{"compound": "TiCu2", "space_group": "Fd-3m", "method": "HSE06 hybrid DFT", "remark": "doubtful: it includes the strain energy of another functional's geometry", "relative total energy (P6/mmm phase taken as zero) [meV per atom]": -10.93}
{"compound": "SnSi3", "space_group": "R3m", "method": "DFT (PBEsol)", "V/N [A^3/atom]": 23}
{"compound": "CaZnSi2N4", "space_group": "I-4", "method": "vdW-DF", "conduction-band effective mass [m₀]": 0.36}
{"compound": "ScPd2Ga", "space_group": "P63/mmc", "method": "r2SCAN meta-GGA", "DOS near E_F (about ±0.2 eV) [states/eV per atom]": 0.611}